{"compound": "Ga2Mn2Se5", "system": "two-dimensional (2D) nanosheet, bilayer, parallel stacking, Se over Se", "method": "DFT (LDA)", "E_vac − E_F [eV]": 4.1}
{"compound": "RbAuC2", "space_group": "P4/mmm", "method": "HSE06+BSE", "median energy of optical excitations [eV]": 4.662}